First-principles data

rev-vdW-DF2 predicts that the reaction Co(cyclo[CCHCHCHCH])* → Co* + cyclo[CCHCHCHCH]* on Co/Si-terminated CoSi(100) precovered with 15.4 Si per nm² (1.17 nm² cell) (remark: the barrier may be too high, as the path starts above the reactants' lowest state; the saddle has no imaginary mode on a rigid slab) has a Co-C distance in the transition state (breaking bond) of 2.22 Å, a net Bader charge on the adsorbate in the transition state of -2.23 e and a zero-point correction to the forward barrier of -0.08 eV.

rev-vdW-DF2 predicts that the reaction CoCp(CO)2* → Co(CO)2* + (Cp)* on Co/Si-terminated CoSi2(110) (remark: it probably has a faster way to split) has a Co-C distance in the transition state (breaking bond) of 2.85 Å, a magnitude of the transition state's imaginary frequency (rigid slab) of 59 cm-1, a net Bader charge on the adsorbate in the transition state of -0.78 e and a zero-point correction to the forward barrier of -0.03 eV.

rev-vdW-DF2 predicts that Co(CH2CHCH2)(CO)2(a) → Co(CO)2(a) + CH2CHCH2(a) on the cobalt (0001) surface has a Co-C distance in the transition state (breaking bond) of 2.19 Å, a magnitude of the transition state's imaginary frequency (rigid slab) of 53 cm-1, a net Bader charge on the adsorbate in the transition state of -1.36 e and a zero-point correction to the forward barrier of -0.07 eV.